Simulation summary

| Compound | Space group | Case | Theory | Transition level above valence band (+2/+1) [eV] | Transition level below conduction band (+2/+1) [eV] | Transition level above valence band (+1/0) [eV] | Transition level below conduction band (+1/0) [eV] | Transition level above valence band (0/-1) [eV] | Transition level below conduction band (0/-1) [eV] |
|---|---|---|---|---|---|---|---|---|---|
| Ba2GeO4 | P2_1/c | point defect O_i | r2SCAN with HSE06 band edges | 0.62 | 5.20 | 1.10 | 4.73 | 2.49 | 3.33 |